Computed values

## Hf4IrAu in P4/mmm
DFT-HSE06 results
second-order elastic constant C33: 196.0 GPa
second-order elastic constant C44: 92.20 GPa
ν_VRH: 0.299
speed of sound (longitudinal, polycrystalline): 3.982 km/s
polycrystalline transverse sound velocity: 2.132 km/s
elastic-constant Debye temperature TD: 262.6 K

## V4SiC2S in P-6m2
DFT-PBEsol results
second-order elastic constant C33: 330.3 GPa
second-order elastic constant C44: 182.8 GPa
ν_VRH: 0.254
speed of sound (longitudinal, polycrystalline): 8.462 km/s
polycrystalline transverse sound velocity: 4.856 km/s
elastic-constant Debye temperature TD: 722.9 K

## In5Ga2Sb7 in R3m
DFT-PBEsol results
second-order elastic constant C33: 85.54 GPa
second-order elastic constant C44: 19.92 GPa
ν_VRH: 0.287
Vickers hardness (empirical model): 3.353 GPa
speed of sound (longitudinal, polycrystalline): 3.627 km/s
polycrystalline transverse sound velocity: 1.983 km/s

## TiMoCo6 in P4/mmm
DFT-PBEsol results
second-order elastic constant C33: 405.1 GPa
second-order elastic constant C44: 195.6 GPa
ν_VRH: 0.257
speed of sound (longitudinal, polycrystalline): 7.095 km/s
polycrystalline transverse sound velocity: 4.059 km/s
elastic-constant Debye temperature TD: 603.2 K

## AgCu6Si in P-6m2
DFT-PBEsol results
second-order elastic constant C33: 260.6 GPa
second-order elastic constant C44: 40.76 GPa
ν_VRH: 0.360
speed of sound (longitudinal, polycrystalline): 5.065 km/s
polycrystalline transverse sound velocity: 2.369 km/s
elastic-constant Debye temperature TD: 345.7 K

## Li5CuO2Te in P4/mmm
DFT-PBEsol results
second-order elastic constant C33: 78.24 GPa
second-order elastic constant C44: 15.31 GPa
ν_VRH: 0.304
speed of sound (longitudinal, polycrystalline): 4.821 km/s
polycrystalline transverse sound velocity: 2.559 km/s
elastic-constant Debye temperature TD: 350.8 K

## TaTiSi in I4/mmm
DFT-PBEsol results
second-order elastic constant C33: 364.4 GPa
second-order elastic constant C44: 100.9 GPa
direction-averaged Drude plasma frequency: 4.231 eV
basal-plane Drude plasma energy ħω_p: 4.649 eV
Drude plasma energy ħω_p along the c axis: 3.234 eV
orientationally averaged ρλ figure of merit: 12.46 10⁻¹⁶ Ω m²

## Hf4CB3 in P4/mmm
DFT-PBEsol results
second-order elastic constant C33: 445.2 GPa
second-order elastic constant C44: 81.20 GPa
ν_VRH: 0.253
speed of sound (longitudinal, polycrystalline): 5.400 km/s
polycrystalline transverse sound velocity: 3.106 km/s
elastic-constant Debye temperature TD: 433.5 K

## Pt5AlGe in P4/mmm
DFT-PBEsol results
second-order elastic constant C33: 307.5 GPa
second-order elastic constant C44: 102.4 GPa
ν_VRH: 0.327
speed of sound (longitudinal, polycrystalline): 4.562 km/s
polycrystalline transverse sound velocity: 2.312 km/s
elastic-constant Debye temperature TD: 310.4 K

## Ag3GeS4 in I-42m
DFT-PBEsol results
second-order elastic constant C33: 84.03 GPa
second-order elastic constant C44: 21.35 GPa
ν_VRH: 0.398
speed of sound (longitudinal, polycrystalline): 4.215 km/s
polycrystalline transverse sound velocity: 1.734 km/s
elastic-constant Debye temperature TD: 209.8 K

## Ta2W4Ti in R-3m
DFT-HSE06 results
second-order elastic constant C33: 415.5 GPa
second-order elastic constant C44: 77.65 GPa
ν_VRH: 0.343
speed of sound (longitudinal, polycrystalline): 4.751 km/s
polycrystalline transverse sound velocity: 2.322 km/s
elastic-constant Debye temperature TD: 305.6 K

## Rb2NaInF6 in I4/m
DFT-PBEsol results
second-order elastic constant C33: 69.49 GPa
second-order elastic constant C44: 14.12 GPa
ν_VRH: 0.296
speed of sound (longitudinal, polycrystalline): 3.885 km/s
polycrystalline transverse sound velocity: 2.091 km/s
elastic-constant Debye temperature TD: 273.7 K

## Mo2Cu3Ni in P-6m2
DFT-r2SCAN results
second-order elastic constant C33: 328.3 GPa
second-order elastic constant C44: 52.98 GPa
ν_VRH: 0.398
speed of sound (longitudinal, polycrystalline): 5.227 km/s
polycrystalline transverse sound velocity: 2.155 km/s
elastic-constant Debye temperature TD: 309.1 K

## Nb2PtAl3 in P63/mmc
DFT-PBEsol results
second-order elastic constant C33: 339.4 GPa
second-order elastic constant C44: 106.3 GPa
ν_VRH: 0.247
speed of sound (longitudinal, polycrystalline): 6.242 km/s
polycrystalline transverse sound velocity: 3.616 km/s
elastic-constant Debye temperature TD: 480.3 K

## MgCuCd2Se4 in I-42m
DFT-PBEsol results
second-order elastic constant C33: 61.43 GPa
second-order elastic constant C44: 16.96 GPa
frequency of the highest optical mode at Γ in the computed cell: 272.6 cm⁻¹
ν_VRH: 0.405
speed of sound (longitudinal, polycrystalline): 3.688 km/s
polycrystalline transverse sound velocity: 1.471 km/s

## Mg2GeSe4 in I-42m
DFT-HSE06 results
second-order elastic constant C33: 35.45 GPa
second-order elastic constant C44: 20.48 GPa
ν_VRH: 0.310
speed of sound (longitudinal, polycrystalline): 3.546 km/s
polycrystalline transverse sound velocity: 1.860 km/s
elastic-constant Debye temperature TD: 204.3 K